Relaxed structures from a DFT study of Pd on Ge's site at the Lomer edge dislocation in Ge (Fd-3m)

They can include metastable forms and reference structures, such as a clean host or a free molecule. Learned potentials proposed many of the starting structures, and made any amorphous part.

The defect in the dipole's cell (Ge559Pd), relaxed in r2SCAN:
560
Lattice="19.962 -20.1924 -2.0262 19.9653 20.1924 1.9898 0 0 16.0607" pbc="T T T"
Ge 20.047 -18.034 -0.019
Ge 22.15 -16.589 -0.022
Ge 18.17 -16.547 -0.018
Ge 20.489 -12.266 -0.019
Ge 24.499 -12.267 -0.024
Ge 16.589 -12.205 -0.015
Ge 12.661 -12.082 -0.012
Ge 10.644 -10.764 -0.01
Ge 14.665 -10.757 -0.013
Ge 18.561 -10.785 -0.016
Ge 22.498 -10.815 -0.022
Ge 26.568 -10.846 -0.026
Ge 8.646 -6.776 -0.007
Ge 12.646 -6.767 -0.01
Ge 16.537 -6.576 0
Ge 20.401 -6.476 -0.015
Ge 24.438 -6.449 -0.024
Ge 28.577 -6.324 -0.037
Ge 32.666 -6.309 -0.033
Ge 10.644 -5.476 -0.01
Ge 6.783 -5.267 -0.008
Ge 14.51 -5.256 -0.01
Ge 18.379 -5.014 0.003
Ge 22.345 -5.025 -0.016
Ge 26.429 -4.979 -0.036
Ge 34.822 -4.956 -0.033
Ge 30.618 -4.779 -0.031
Ge 9.397 -1.312 -0.01
Ge 11.889 -1.312 -0.011
Ge 5.635 -0.823 -0.005
Ge 15.652 -0.808 -0.014
Ge 1.605 -0.747 -0.003
Ge 19.691 -0.728 -0.016
Ge 23.739 -0.714 0.022
Ge 37.495 -0.691 -0.036
Ge 27.839 -0.56 -0.019
Ge 33.391 -0.552 -0.032
Ge 21.576 0.76 0.054
Ge 19.684 -19.443 1.989
Ge 22.332 -15.154 1.986
Ge 18.355 -15.129 1.99
Ge 20.393 -13.694 1.988
Ge 24.422 -13.735 1.984
Ge 16.518 -13.577 1.993
Ge 10.645 -9.428 1.997
Ge 14.667 -9.415 1.994
Ge 18.564 -9.389 1.992
Ge 22.503 -9.361 1.985
Ge 26.574 -9.342 1.982
Ge 30.612 -9.338 1.977
Ge 8.628 -8.109 2
Ge 12.657 -8.101 1.995
Ge 16.594 -7.967 1.994
Ge 20.492 -7.909 1.991
Ge 24.506 -7.915 1.985
Ge 28.592 -7.832 1.978
Ge 10.647 -4.174 1.998
Ge 6.87 -3.905 2
Ge 14.428 -3.894 1.998
Ge 18.205 -3.574 2.023
Ge 22.202 -3.577 1.988
Ge 26.323 -3.535 1.966
Ge 34.956 -3.494 1.975
Ge 30.624 -3.243 1.975
Ge 8.873 -2.601 1.998
Ge 12.419 -2.598 1.998
Ge 5.192 -2.22 2.003
Ge 16.1 -2.2 1.997
Ge 20.113 -2.084 2.017
Ge 24.168 -2.148 2.013
Ge 37.151 -2.11 1.971
Ge 28.268 -1.983 1.983
Ge 32.985 -1.971 1.975
Ge 8.269 1.972 2.001
Ge 12.997 1.978 1.993
Ge 4.103 2.113 2.005
Ge 17.152 2.145 1.991
Ge 25.157 2.182 2.016
Ge 36.062 2.223 1.973
Ge 28.837 2.595 1.985
Ge 32.385 2.606 1.978
Ge 10.633 3.243 1.997
Ge 6.299 3.497 2.001
Ge 14.958 3.509 1.991
Ge 19.057 3.645 1.98
Ge 23.052 3.566 2.038
Ge 26.822 3.885 1.991
Ge 34.386 3.911 1.975
Ge 30.607 4.175 1.981
Ge 8.618 7.829 1.998
Ge 12.666 7.83 1.994
Ge 16.74 7.933 1.989
Ge 20.761 7.918 1.991
Ge 24.662 7.973 1.987
Ge 28.597 8.101 1.982
Ge 10.644 9.336 1.995
Ge 14.675 9.353 1.992
Ge 18.751 9.37 1.99
Ge 22.692 9.395 1.986
Ge 26.589 9.419 1.984
Ge 24.737 13.581 1.984
Ge 16.831 13.74 1.992
Ge 20.861 13.698 1.988
Ge 22.9 15.132 1.987
Ge 18.922 15.158 1.989
Ge 21.088 2.151 2.109
Ge 20.047 -18.034 3.997
Ge 22.15 -16.589 3.994
Ge 18.169 -16.547 3.997
Ge 20.49 -12.266 3.996
Ge 24.499 -12.267 3.991
Ge 16.588 -12.206 4
Ge 12.661 -12.082 4.003
Ge 10.644 -10.765 4.005
Ge 14.665 -10.757 4.001
Ge 18.561 -10.786 3.999
Ge 22.499 -10.815 3.993
Ge 26.569 -10.845 3.99
Ge 8.644 -6.777 4.007
Ge 12.643 -6.769 4.003
Ge 16.526 -6.592 4
Ge 20.405 -6.477 3.995
Ge 24.438 -6.446 3.992
Ge 28.575 -6.321 3.988
Ge 32.664 -6.306 3.985
Ge 10.642 -5.477 4.005
Ge 6.782 -5.267 4.008
Ge 14.507 -5.26 4.002
Ge 18.366 -5.039 3.997
Ge 22.347 -5.021 3.994
Ge 26.43 -4.972 3.99
Ge 34.822 -4.956 3.983
Ge 30.618 -4.776 3.987
Ge 9.397 -1.312 4.005
Ge 11.889 -1.311 4.006
Ge 5.635 -0.822 4.011
Ge 15.648 -0.804 4
Ge 23.701 -0.773 3.99
Ge 1.605 -0.746 4.013
Ge 37.496 -0.692 3.979
Ge 19.747 -0.568 4.01
Ge 27.86 -0.573 3.99
Ge 33.393 -0.552 3.983
Ge 7.863 0.555 4.009
Ge 13.412 0.566 4.002
Ge 3.76 0.695 4.013
Ge 17.51 0.736 3.999
Pd 21.721 0.75 4.001
Ge 25.597 0.729 3.992
Ge 35.62 0.825 3.981
Ge 29.379 1.301 3.986
Ge 31.866 1.319 3.987
Ge 10.637 4.779 4.005
Ge 6.432 4.96 4.008
Ge 14.837 4.968 4.001
Ge 18.88 5.064 3.993
Ge 22.897 5.051 3.995
Ge 26.747 5.259 3.989
Ge 34.474 5.27 3.984
Ge 30.612 5.478 3.987
Ge 8.588 6.311 4.006
Ge 12.685 6.315 4.003
Ge 16.802 6.476 3.999
Ge 20.851 6.484 3.996
Ge 24.735 6.601 3.993
Ge 28.61 6.769 3.989
Ge 32.609 6.778 3.985
Ge 18.754 10.822 3.998
Ge 22.693 10.791 3.993
Ge 26.589 10.76 3.991
Ge 14.682 10.854 4.001
Ge 24.666 12.209 3.992
Ge 16.753 12.274 4
Ge 20.765 12.271 3.995
Ge 12.672 12.369 4.003
Ge 19.104 16.593 3.998
Ge 23.084 16.551 3.995
Ge 21.208 18.037 3.995
Ge 21.065 2.14 5.883
Ge 23.038 3.553 5.949
Ge 19.683 -19.443 6.005
Ge 22.332 -15.154 6.002
Ge 18.354 -15.129 6.005
Ge 20.392 -13.694 6.003
Ge 24.422 -13.735 5.999
Ge 16.517 -13.577 6.008
Ge 10.645 -9.428 6.012
Ge 14.667 -9.415 6.008
Ge 18.564 -9.39 6.005
Ge 22.503 -9.361 6
Ge 26.574 -9.342 5.998
Ge 30.612 -9.338 5.996
Ge 8.629 -8.109 6.016
Ge 12.658 -8.101 6.01
Ge 16.594 -7.967 6.005
Ge 20.492 -7.909 6.001
Ge 24.506 -7.915 5.998
Ge 28.592 -7.832 5.998
Ge 10.644 -4.176 6.013
Ge 6.87 -3.906 6.015
Ge 14.424 -3.897 6.008
Ge 18.196 -3.581 5.972
Ge 22.2 -3.58 6
Ge 26.32 -3.533 6.013
Ge 34.956 -3.493 5.991
Ge 30.623 -3.242 5.999
Ge 8.872 -2.601 6.013
Ge 12.417 -2.599 6.014
Ge 5.192 -2.221 6.019
Ge 16.096 -2.202 6.003
Ge 20.106 -2.097 5.985
Ge 24.165 -2.147 5.972
Ge 37.151 -2.11 5.987
Ge 28.267 -1.984 5.997
Ge 32.985 -1.97 5.991
Ge 8.269 1.972 6.016
Ge 12.995 1.978 6.011
Ge 4.103 2.114 6.02
Ge 17.144 2.142 6.005
Ge 25.152 2.179 5.967
Ge 36.062 2.223 5.989
Ge 28.833 2.594 5.987
Ge 32.383 2.606 5.996
Ge 10.632 3.244 6.013
Ge 6.298 3.498 6.016
Ge 14.954 3.51 6.013
Ge 19.042 3.648 6.01
Ge 26.817 3.883 5.987
Ge 34.385 3.91 5.993
Ge 30.603 4.173 5.992
Ge 8.618 7.829 6.015
Ge 12.666 7.831 6.012
Ge 16.74 7.933 6.009
Ge 20.761 7.917 5.999
Ge 24.662 7.973 5.997
Ge 28.597 8.1 5.996
Ge 10.644 9.337 6.013
Ge 14.675 9.353 6.011
Ge 18.751 9.37 6.006
Ge 22.691 9.395 6
Ge 26.589 9.419 6
Ge 24.736 13.581 5.999
Ge 16.831 13.74 6.008
Ge 20.861 13.699 6.004
Ge 22.9 15.133 6.002
Ge 18.922 15.158 6.005
Ge 21.571 0.748 7.94
Ge 20.046 -18.034 8.012
Ge 22.15 -16.589 8.009
Ge 18.169 -16.547 8.012
Ge 20.489 -12.266 8.011
Ge 24.499 -12.267 8.007
Ge 16.588 -12.205 8.015
Ge 12.66 -12.084 8.017
Ge 10.641 -10.767 8.018
Ge 14.664 -10.758 8.015
Ge 18.56 -10.785 8.013
Ge 22.498 -10.815 8.007
Ge 26.569 -10.845 8.006
Ge 8.643 -6.78 8.024
Ge 12.644 -6.77 8.017
Ge 16.533 -6.58 8.002
Ge 20.4 -6.477 8.004
Ge 24.438 -6.449 8.008
Ge 28.576 -6.323 8.013
Ge 32.665 -6.306 8.002
Ge 10.642 -5.478 8.022
Ge 6.782 -5.269 8.023
Ge 14.509 -5.257 8.017
Ge 18.376 -5.017 7.993
Ge 22.346 -5.026 8.005
Ge 26.428 -4.978 8.016
Ge 34.822 -4.956 7.998
Ge 30.618 -4.778 8.004
Ge 9.395 -1.312 8.021
Ge 11.887 -1.311 8.021
Ge 5.634 -0.822 8.026
Ge 15.649 -0.809 8.013
Ge 1.604 -0.746 8.028
Ge 19.685 -0.737 8.011
Ge 23.737 -0.717 7.965
Ge 37.494 -0.691 7.994
Ge 27.837 -0.56 7.999
Ge 33.39 -0.552 7.998
Ge 7.862 0.555 8.024
Ge 13.415 0.56 8.016
Ge 3.759 0.695 8.028
Ge 17.522 0.71 8.003
Ge 25.602 0.812 7.997
Ge 35.618 0.825 7.996
Ge 29.364 1.312 8
Ge 31.856 1.315 8
Ge 10.638 4.779 8.022
Ge 6.432 4.96 8.024
Ge 14.838 4.967 8.02
Ge 22.867 5.01 7.982
Ge 18.891 5.059 8.023
Ge 26.741 5.249 7.994
Ge 34.472 5.271 8
Ge 30.608 5.476 8
Ge 8.588 6.311 8.023
Ge 12.685 6.315 8.022
Ge 16.803 6.471 8.02
Ge 20.852 6.485 8.005
Ge 24.715 6.571 7.983
Ge 28.604 6.764 8
Ge 32.606 6.777 7.999
Ge 18.754 10.822 8.013
Ge 22.693 10.79 8.007
Ge 26.589 10.759 8.006
Ge 14.682 10.854 8.019
Ge 24.666 12.209 8.007
Ge 16.754 12.273 8.016
Ge 20.765 12.271 8.011
Ge 12.672 12.369 8.02
Ge 19.104 16.593 8.013
Ge 23.084 16.55 8.01
Ge 21.208 18.037 8.01
Ge 19.683 -19.443 10.02
Ge 22.332 -15.154 10.017
Ge 18.354 -15.128 10.021
Ge 20.392 -13.693 10.018
Ge 24.422 -13.735 10.014
Ge 16.518 -13.576 10.024
Ge 10.643 -9.431 10.026
Ge 14.669 -9.41 10.018
Ge 18.562 -9.387 10.019
Ge 22.5 -9.361 10.015
Ge 26.573 -9.342 10.014
Ge 30.612 -9.338 10.014
Ge 8.623 -8.119 10.029
Ge 12.656 -8.1 10.025
Ge 16.597 -7.957 10.015
Ge 20.49 -7.906 10.016
Ge 24.504 -7.916 10.015
Ge 28.591 -7.833 10.017
Ge 10.642 -4.175 10.028
Ge 6.869 -3.906 10.03
Ge 14.421 -3.898 10.025
Ge 18.174 -3.624 10.015
Ge 22.161 -3.597 10.014
Ge 26.275 -3.497 10.008
Ge 34.952 -3.492 10.006
Ge 30.612 -3.239 10.009
Ge 8.87 -2.6 10.028
Ge 12.414 -2.6 10.028
Ge 5.191 -2.22 10.033
Ge 16.096 -2.208 10.02
Ge 20.058 -2.147 10.022
Ge 24.072 -2.105 10.004
Ge 37.149 -2.11 10.002
Ge 28.243 -1.97 10.011
Ge 32.98 -1.968 10.006
Ge 8.271 1.972 10.031
Ge 13.009 1.973 10.025
Ge 4.103 2.113 10.036
Ge 17.178 2.116 10.017
Ge 21.198 2.156 9.991
Ge 25.159 2.207 10.008
Ge 36.062 2.224 10.004
Ge 28.838 2.602 10.008
Ge 32.382 2.602 10.009
Ge 10.639 3.241 10.028
Ge 6.3 3.497 10.031
Ge 14.979 3.499 10.024
Ge 19.092 3.606 10.014
Ge 23.082 3.626 10.012
Ge 26.83 3.899 10.009
Ge 34.384 3.909 10.008
Ge 30.61 4.177 10.01
Ge 8.619 7.829 10.031
Ge 12.666 7.83 10.029
Ge 16.743 7.929 10.026
Ge 20.763 7.914 10.016
Ge 24.651 7.951 10.001
Ge 28.594 8.095 10.008
Ge 10.644 9.337 10.031
Ge 14.676 9.352 10.028
Ge 18.751 9.367 10.02
Ge 22.694 9.391 10.012
Ge 26.581 9.405 10.006
Ge 24.736 13.579 10.015
Ge 16.832 13.74 10.024
Ge 20.862 13.698 10.02
Ge 22.9 15.132 10.018
Ge 18.922 15.158 10.02
Ge 20.047 -18.034 12.027
Ge 22.151 -16.589 12.024
Ge 18.17 -16.547 12.027
Ge 20.488 -12.264 12.027
Ge 24.498 -12.267 12.022
Ge 16.588 -12.202 12.03
Ge 12.664 -12.077 12.034
Ge 10.643 -10.764 12.037
Ge 18.56 -10.781 12.029
Ge 22.497 -10.814 12.023
Ge 26.568 -10.847 12.02
Ge 14.67 -10.747 12.032
Ge 8.642 -6.781 12.035
Ge 12.642 -6.769 12.033
Ge 16.522 -6.596 12.031
Ge 20.397 -6.481 12.025
Ge 24.432 -6.449 12.022
Ge 28.561 -6.308 12.018
Ge 32.661 -6.305 12.015
Ge 10.639 -5.48 12.034
Ge 6.781 -5.269 12.037
Ge 14.507 -5.259 12.033
Ge 18.36 -5.043 12.028
Ge 22.341 -5.028 12.026
Ge 26.402 -4.952 12.021
Ge 34.819 -4.955 12.013
Ge 30.61 -4.774 12.017
Ge 9.396 -1.311 12.036
Ge 11.889 -1.311 12.036
Ge 5.634 -0.823 12.041
Ge 15.651 -0.815 12.03
Ge 1.604 -0.746 12.043
Ge 19.685 -0.738 12.027
Ge 23.731 -0.698 12.024
Ge 37.493 -0.691 12.009
Ge 27.834 -0.557 12.021
Ge 33.39 -0.552 12.013
Ge 7.862 0.555 12.039
Ge 13.42 0.558 12.032
Ge 3.759 0.694 12.043
Ge 17.526 0.703 12.028
Ge 21.572 0.744 12.026
Ge 25.604 0.82 12.023
Ge 35.618 0.826 12.011
Ge 29.364 1.314 12.017
Ge 31.856 1.315 12.017
Ge 10.642 4.777 12.036
Ge 6.433 4.96 12.039
Ge 14.85 4.959 12.031
Ge 18.915 5.036 12.026
Ge 22.891 5.048 12.025
Ge 26.747 5.257 12.019
Ge 34.473 5.271 12.015
Ge 30.614 5.479 12.018
Ge 8.59 6.309 12.037
Ge 12.693 6.308 12.034
Ge 16.821 6.456 12.029
Ge 20.858 6.489 12.026
Ge 24.733 6.596 12.022
Ge 28.61 6.769 12.019
Ge 32.61 6.781 12.017
Ge 26.58 10.743 12.021
Ge 18.756 10.819 12.028
Ge 22.695 10.785 12.023
Ge 14.681 10.855 12.033
Ge 24.667 12.205 12.022
Ge 16.754 12.272 12.03
Ge 20.767 12.267 12.026
Ge 12.671 12.369 12.035
Ge 19.102 16.593 12.028
Ge 23.083 16.551 12.025
Ge 21.206 18.037 12.025
Ge 19.684 -19.443 14.035
Ge 22.332 -15.154 14.032
Ge 18.354 -15.128 14.035
Ge 20.392 -13.694 14.033
Ge 24.421 -13.735 14.029
Ge 16.518 -13.575 14.037
Ge 10.646 -9.427 14.044
Ge 14.671 -9.408 14.044
Ge 18.563 -9.387 14.039
Ge 22.501 -9.361 14.032
Ge 26.573 -9.342 14.026
Ge 30.613 -9.34 14.019
Ge 8.629 -8.108 14.045
Ge 12.659 -8.098 14.042
Ge 16.599 -7.955 14.048
Ge 20.491 -7.907 14.036
Ge 24.504 -7.916 14.03
Ge 28.592 -7.834 14.02
Ge 10.642 -4.177 14.042
Ge 6.869 -3.906 14.045
Ge 14.422 -3.898 14.042
Ge 18.176 -3.622 14.039
Ge 22.162 -3.595 14.035
Ge 26.276 -3.496 14.033
Ge 34.952 -3.493 14.021
Ge 30.613 -3.239 14.024
Ge 8.871 -2.6 14.043
Ge 12.414 -2.602 14.042
Ge 5.191 -2.221 14.048
Ge 16.096 -2.208 14.041
Ge 20.06 -2.144 14.037
Ge 24.073 -2.104 14.046
Ge 37.15 -2.11 14.017
Ge 28.244 -1.969 14.03
Ge 32.981 -1.968 14.021
Ge 8.272 1.972 14.046
Ge 13.01 1.973 14.04
Ge 17.18 2.118 14.038
Ge 25.159 2.207 14.038
Ge 36.062 2.224 14.019
Ge 28.839 2.601 14.026
Ge 32.383 2.602 14.025
Ge 10.64 3.241 14.043
Ge 6.3 3.497 14.046
Ge 14.98 3.499 14.04
Ge 19.094 3.607 14.04
Ge 23.085 3.629 14.042
Ge 26.832 3.898 14.029
Ge 34.384 3.909 14.022
Ge 30.61 4.177 14.026
Ge 8.619 7.828 14.044
Ge 12.669 7.827 14.04
Ge 16.744 7.928 14.032
Ge 20.764 7.915 14.035
Ge 24.654 7.953 14.042
Ge 28.596 8.097 14.029
Ge 10.648 9.331 14.042
Ge 14.678 9.35 14.036
Ge 18.752 9.367 14.037
Ge 22.695 9.392 14.034
Ge 26.584 9.407 14.037
Ge 24.736 13.579 14.029
Ge 16.83 13.74 14.037
Ge 20.861 13.698 14.033
Ge 22.899 15.131 14.031
Ge 18.921 15.158 14.034
Ge 4.104 2.113 14.05
Ge 21.201 2.159 14.056
Ge 13.417 0.56 16.049
Ge 25.604 0.814 16.049
Ge 35.619 0.825 16.026
Ge 29.366 1.312 16.034
Ge 31.858 1.315 16.033
Ge 10.638 4.778 16.05
Ge 14.84 4.966 16.044
Ge 18.893 5.06 16.029
Ge 26.744 5.25 16.043
Ge 34.473 5.272 16.029
Ge 30.61 5.478 16.034
Ge 12.687 6.312 16.047
Ge 16.806 6.47 16.039
Ge 20.855 6.486 16.047
Ge 28.606 6.766 16.038
Ge 32.608 6.78 16.03
Ge 18.755 10.822 16.043
Ge 22.694 10.79 16.04
Ge 26.589 10.76 16.037
Ge 14.683 10.852 16.044
Ge 24.667 12.209 16.037
Ge 16.753 12.273 16.044
Ge 20.765 12.27 16.04
Ge 12.672 12.367 16.046
Ge 23.084 16.55 16.04
Ge 19.103 16.592 16.043
Ge 21.207 18.037 16.04
Ge 7.862 0.555 16.054
Ge 3.76 0.694 16.058
Ge 17.525 0.712 16.054
Ge 6.432 4.96 16.054
Ge 22.871 5.016 16.067
Ge 8.588 6.309 16.051
Ge 24.721 6.576 16.059
